compound & space group & functional & remark & result \\
\hline
YAu2ZnAl & I-4m2 & r²SCAN & - & reflectance (λ = 450 nm) 50 %; reflectance (λ = 550 nm) 50 %; reflectance (λ = 633 nm) 69 %; reflectance (λ = 650 nm) 74 % \\
RbPbAs & P63mc & r2SCAN+rVV10 & - & G 14.6 GPa; Young's modulus 36.8 GPa; Poisson ratio (ν) 0.26; theoretical density 5.87 g/cm^3; bulk modulus 25.4 GPa; AU 0.14 \\
orthorhombic CuBa2GeSi2 & Fmmm & r²SCAN & - & orbital-resolved DOS at EF for Ba 5d (eV⁻¹ per Ba atom) 0.20; orbital-resolved DOS at EF for Cu 3d (eV⁻¹ per Cu atom) 0.027; orbital-resolved DOS at EF for Ge 4s (eV⁻¹ per Ge atom) 0.009; orbital-resolved DOS at EF for Ge 4p (eV⁻¹ per Ge atom) 0.087; orbital-resolved DOS at EF for Si 3p (eV⁻¹ per Si atom) 0.16 \\
hexagonal Zr4C2SbP & P-6m2 & r²SCAN & metallic, and in good metals electrons carry most of the heat & electronic heat conductivity λe at room temperature by the Wiedemann–Franz–Lorenz law 7.9 W/m-K; Pugh's ratio B/G 2.11; longitudinal sound velocity 6.21 km/s; shear wave velocity 3.35 km/s; average sound velocity 3.74 km/s; Debye temperature (ΘD) 434 K; κ_min 1.1 W/m-K \\